Calculated properties

single quintuple layer of Ga₂Se₂Te in the α-In₂Se₃ type with Se-Ga-Te-Ga-Se atomic sheets from the bottom, lowest-energy 2×2 search result, polar form's cell, space group P1 / r²SCAN+rVV10 (remark: not checked against measurements; rough, as the gap is nearly or fully closed; the polar form is unstable; only roughly relaxed, and may have returned to the polar or another known form) / magnitude of the vacuum-level offset between its two sides 0.41 V / thickness measured from the bottom atomic plane to the top atomic plane 7.27 Å